[r2SCAN meta-GGA] La2Mn2Ge2N (001) in C2/m: workfunction = 3.25 eV
[PBEsol+DMFT at 600 K with a fixed double counting] Ni2Pd5Te in C2/m, double counting: fixed, bands: pbesol, kelvin: 600: share of the density of states projected onto magnetic ions at the poorer gap edge in dynamical mean-field theory (0 if there is no gap or a wide band sets it) = 0.00 %
[r2SCAN meta-GGA] MnNiSi2 in P21: G = 110 GPa, tensile modulus = 276 GPa
[r2SCAN meta-GGA] CaTcSiO5 in C2/c: net spin moment = 0.00 Bohr magnetons per atom
[r2SCAN+rVV10] CdOI2 in P-1: net spin moment = 0.00 Bohr magnetons per atom
[r2SCAN meta-GGA] LiGaSi2 in Imm2: net spin moment = 0.00 Bohr magnetons per atom
[r2SCAN meta-GGA] GaSi in P-3m1: ΔH_f = 0.28 eV/atom
[r2SCAN meta-GGA] PmScSiO5 in P2_12_12_1 (remark: 4f moments left out): net spin moment = 0.00 Bohr magnetons per atom
[r2SCAN meta-GGA] Ti8C (111) in Fm-3m: workfunction = 4.04 eV
[r2SCAN+rVV10] ZrAg4As3 in Cmcm: D_calc = 8.50 g/cc, decomposition energy (negative if stable) = 127 meV/atom, atomization energy per atom = 3.73 eV/atom, DOS at the Fermi level = 0.33 per eV per atom
[r2SCAN+rVV10] Li2CdGeSe4 in Pmn2_1: computed E_gap = 1.95 eV [observed: Li2CdGeSe4 (orthorhombic): band gap = 2.5 eV]
[r2SCAN+rVV10] InSbSe3 in Fdd2: net spin moment = 0.00 Bohr magnetons per atom
[r2SCAN meta-GGA] Y2Mn4C5 in C2/m: D_calc = 5.92 g/cc, decomposition energy (negative if stable) = 104 meV/atom, atomization energy per atom = 5.56 eV/atom, DOS at the Fermi level = 0.38 per eV per atom
[r2SCANh] SrAg2O2 in I4_1/amd: net spin moment = 0.00 Bohr magnetons per atom
[r2SCAN meta-GGA] Mo3N4 in P321 (remark: the magnetic order is undecided): largest atomic magnetic moment = 0.41 Bohr magnetons, magnetization = 0.06 T, absolute value of the spin polarization at E_F = 42 %
[r2SCAN meta-GGA] TlAuO2 (130) in Cmcm: surface energy σ = 0.20 J/m^2
[r2SCAN meta-GGA] CaBi2SiO6 in P2_1/m: net spin moment = 0.00 Bohr magnetons per atom
[r2SCAN meta-GGA] Ga7C in P2_1/c: average volume per atom = 18.8 A^3/atom
[r2SCAN+U] Gd2Ni2O5 in P-1: ΔH_f = -2.56 eV/atom
[r2SCAN meta-GGA] ZnGa2S4 in P-42m: ΔH_f = -0.88 eV/atom
[r2SCAN meta-GGA] Y2Mn3Ni in P6_3/mmc: K_0 = 67 GPa
[r2SCAN+rVV10] Be3Sb2P4 in C2/m: computed E_g^dir = 0.37 eV
[r2SCANh] YCoHfN3 in Pmmn: ΔH_f = -1.43 eV/atom
[r2SCAN+U+rVV10] NiCo2SnO6 in P-1 (remark: the magnetic order is undecided): largest atomic magnetic moment = 2.60 Bohr magnetons, magnetization = 0.06 T, absolute value of the spin polarization at E_F = 100 %, ferromagnetic stabilization energy relative to the lowest competing magnetic order = -29 meV per magnetic atom
[r2SCAN+rVV10] Ta3Te5 in C2/m: ΔH_f = -0.41 eV/atom
[HSE06+D3] Rh(CO2)(CO3) in P3: computed E_gap = 2.44 eV
[r2SCAN meta-GGA] Mn4Fe5 in P2_1/m: net spin moment = 0.00 Bohr magnetons per atom
[r2SCAN+rVV10] Zn3ZrS5 in P31m: computed E_gap = 1.64 eV
[r2SCAN meta-GGA] Mo2SiO6 in P21: average volume per atom = 11.5 A^3/atom
[r2SCAN meta-GGA] TaCoAs2 (10-11) in P6_3/mmc, no spin: surface energy σ = 1.65 J/m^2
[r2SCAN meta-GGA] Mg2MnAl2 in I4/mmm: D_calc = 3.01 g/cc, decomposition energy (negative if stable) = 66 meV/atom, atomization energy per atom = 2.86 eV/atom, DOS at the Fermi level = 0.40 per eV per atom
[r2SCAN meta-GGA] LiCuMn3Se4 in P-42m: G = 16 GPa, tensile modulus = 44 GPa